{"formula": "Cs2TlSb", "sg": "P21/m", "xc": "HSE06", "computed lowest direct band-gap energy E_dir [eV]": 0.877}
{"formula": "TiRh2Si", "sg": "I4/mmm", "case": "neutral Va_Si center, 32-atom supercell, referenced to the pure elements", "xc": "PET-MAD-S 1.6 (machine-learned potential)", "E_form [eV]": 1.9}
{"formula": "Ba4Sr3Ca2", "sg": "C2/m", "case": "(110) surface plane, t_film = 12.5 Å", "xc": "r2SCAN", "remark": "doubtful", "DOS within ~0.2 eV of EF [states/eV per atom]": 1.360}
{"formula": "CdTe", "sg": "Pbca", "case": "(010) surface plane, t_film = 18.4 Å", "observed": "CdTe (cubic, F-43m): electron affinity 4.28 eV", "xc": "HSE06", "EA [eV]": 3.8}
{"formula": "Rh3Ga5", "sg": "P-1", "case": "Al_Ga center (site 2 of 5), 1/20 substitution", "xc": "r²SCAN+rVV10", "energy of substitution [eV]": -0.5}
{"formula": "VRh2Ga", "sg": "P4/mmm", "case": "neutral V-on-Ga antisite, 32-atom cell, from the pure elements", "xc": "r²SCAN+SOC", "E_form [eV]": 0.7}
{"formula": "Pt5Ni", "sg": "P-62m", "case": "(10-10) surface, 4.1 Å film", "xc": "HSE06", "computed Eg [eV]": 0.0}
{"formula": "Pb2HgS2I2", "sg": "C2/m", "case": "(010) surface, 11.1 Å film", "xc": "PBEsol", "surface energy σ [J/m²]": 0.3}
{"formula": "Pd2ZnIn", "sg": "Fm-3m", "case": "neutral Va_Pd center, supercell of 32 atoms", "xc": "M06-SX", "DOS within ~0.4 eV of EF [states/eV per atom]": 0.222}
{"formula": "La2SnI2", "sg": "R-3m", "case": "Bi substituting for La, 1 in 14", "xc": "r²SCAN+D3(BJ)", "cell length a [Å]": 4.618, "unit-cell edge length c [Å]": 32.81, "mean distance between the dopant and its 6 nearest neighbours [Å]": 3.435, "relative variation of the volume per atom [%]": 0.074}
{"formula": "ordered FeGa0.25Al0.75", "sg": "Pmmm", "xc": "r2SCAN", "remark": "doubtful", "DOS within ~0.4 eV of EF [states/eV per atom]": 0.771, "degree of spin polarisation around EF [%]": -29.82, "largest atomic spin magnetic moment [μ_B]": 1.690}
{"formula": "monoclinic NbTe2", "sg": "C2/m", "case": "Au_Nb center (site 2 of 2), 1/9 substitution", "xc": "r²SCAN+D3(BJ)-ATM", "remark": "doubtful: it includes the strain energy of another functional's geometry", "energy of substitution [eV]": 2.1}
{"formula": "TiMo2NbTe4Se4", "sg": "Pm", "xc": "mBEEF", "remark": "doubtful: it includes the strain energy of another functional's geometry", "formation energy from the elements [eV per atom]": -0.5}
{"formula": "ZrMo2O8", "sg": "C2/m", "case": "W_Mo center, 1/8 substitution", "xc": "r²SCAN+rVV10", "remark": "doubtful: the cells may differ in a second way, such as a distortion that only some of them made, so their differences needn't come from the stated change", "energy of substitution [eV]": -0.6}
{"formula": "K2LiScCl6", "sg": "I4/m", "xc": "r2SCAN", "cell length a [Å]": 6.949, "unit-cell edge length c [Å]": 10.25}
{"formula": "Ca2TeCl2", "sg": "P-3m1", "case": "Se substituting for Te, 1 in 6", "xc": "HSE06", "remark": "doubtful: it includes the strain energy of another functional's geometry", "energy of substitution [eV]": -0.9}
{"formula": "U2N2Te", "sg": "I4/mmm", "case": "(101) surface plane, t_film = 11.0 Å", "xc": "mBEEF", "electron work function [eV]": 2.6}
{"formula": "SrTiIr", "sg": "P4/nmm", "case": "(100) surface plane, t_film = 10.7 Å", "xc": "LDA", "DOS within ~0.2 eV of EF [states/eV per atom]": 1.167}
{"formula": "Y2Sc4Ge3O2", "sg": "I4/mmm", "case": "neutral Va_O center, supercell of 33 atoms", "xc": "HISS", "DOS within ~0.4 eV of EF [states/eV per atom]": 0.454}
{"formula": "YTlGeBr6", "sg": "P312", "case": "(11-20) surface plane, t_film = 3.6 Å", "xc": "mBEEF", "remark": "doubtful: the cell's symmetry or starting geometry may have kept it from a lower structure", "EA [eV]": 4.0}
{"formula": "Pb2ZrTiO6", "sg": "R3m", "xc": "r2SCAN", "computed maximum bandgap in the neighbourhood of the Fermi energy [eV]": 3.002, "computed energy gap between occupied and unoccupied states [eV]": 3.002}
{"formula": "ordered Al0.25Ga0.75As0.75Sb0.25", "sg": "Cm", "xc": "HSE06", "mean Ga–neighbor distance (4 nearest neighbors) [Å]": 2.510, "mean Al–neighbor distance (4 nearest neighbors) [Å]": 2.516}
{"formula": "alpha-LiMgN", "sg": "F-43m", "observed": "a = 4.97 Å (filled zincblende); LiMgN (antifluorite type): density 2.41 g/cm³", "xc": "HSE06", "cell length a [Å]": 4.949, "density ρ [g/cm^3]": 2.479, "mean distance to the closest neighbouring atom [Å]": 2.143, "min. internuclear distance [Å]": 2.143}
{"formula": "Hg2SnGeAs4", "sg": "I-4", "xc": "r²SCANh", "remark": "doubtful: the k-points may have missed a band edge, or a crossing of bands", "computed energy gap between occupied and unoccupied states [eV]": 0.026}